Calculations on Tl2Si2O7 in C2/m with r²SCAN yield a volume per atom of 12.8 Å3/atom. With r²SCAN, we obtain for CdCo₂LiMn₄S₈ in P-42m a volume per atom of 20.6 Å3/atom. Calculations on Ca₂Fe₂N₅Ta in P-42₁m with r²SCAN yield a volume per atom of 15.1 Å3/atom. With r2SCAN+rVV10, we obtain for BiSe₅Sr₂Y in Pnma a volume per atom of 29.1 Å3/atom.